{"formula": "Se5Te", "sg": "P1", "case": "neutral Te monovacancy, 30-atom supercell, Te-rich conditions", "xc": "PET-OMat-S (machine-learned potential)", "formation energy [eV]": 1.12}
{"formula": "GeSiSn", "sg": "P3m1", "case": "neutral Ge monovacancy (next to 4 Si), 24-atom cell, chemical potentials of the pure elements", "xc": "r2SCAN", "formation energy [eV]": 2.07}
{"formula": "CaPSY", "sg": "Pmmm", "case": "neutral Y monovacancy, -1.6% biaxial strain in the (100) plane of the ordered structure, 32-atom supercell, referenced to the pure elements", "xc": "PET-OMAD-S (machine-learned potential)", "formation energy [eV]": 7.00}
{"formula": "tau-B6Co20Ti3", "case": "neutral Co self-interstitial, 29-atom cell, chemical potentials of the pure elements", "xc": "AM05", "remark": "doubtful: it includes the strain energy of another functional's geometry", "formation energy [eV]": 1.36}
{"formula": "Ni", "sg": "I4/mmm", "case": "neutral B interstitial, under +1.5% of biaxial strain in the (001) plane, 27-atom cell, from the pure elements", "xc": "PBE", "formation energy [eV]": 0.15}
{"formula": "2H-CuAlO2", "sg": "P63/mmc", "case": "neutral Al-on-Cu antisite, 32-atom cell, from the pure elements", "xc": "LAK", "remark": "doubtful: it includes the strain energy of another functional's geometry", "formation energy [eV]": 0.29}
{"formula": "ordered MoS0.25Se1.75", "sg": "P3m1", "case": "neutral H in an interstitial position, 36-atom cell, chemical potentials of the pure elements", "xc": "LDA", "remark": "doubtful: it includes the strain energy of another functional's geometry", "formation energy [eV]": 0.85}
{"formula": "GeSi2N4", "sg": "Cc", "case": "neutral N vacancy (site 3 of 4), 28-atom cell, from the pure elements", "xc": "PBE", "remark": "doubtful", "formation energy [eV]": 4.95}
{"formula": "AlAs3Ga2", "sg": "Cm", "case": "neutral Li in an interstitial position, (001) biaxial strain ε = -1%, 30-atom cell, relative to the pure elements", "xc": "PBEsol", "remark": "doubtful", "formation energy [eV]": 0.32}
{"formula": "GaIn2LuO6", "sg": "R3", "case": "neutral antisite In on the Ga sublattice, 40-atom cell, chemical potentials of the pure elements", "xc": "PBE", "formation energy [eV]": 0.68}
{"formula": "ordered In0.5Ga0.5P0.5As0.5", "sg": "R3m", "case": "neutral Ga monovacancy, 28-atom cell, chemical potentials of the pure elements", "xc": "SevenNet-0 (machine-learned potential)", "formation energy [eV]": 2.24}
{"formula": "NbTe4W", "sg": "P-6m2", "case": "neutral Nb monovacancy, 24-atom cell, chemical potentials of the pure elements", "xc": "MACE-MPA-0 (machine-learned potential)", "remark": "doubtful: it includes the strain energy of another functional's geometry", "formation energy [eV]": 2.65}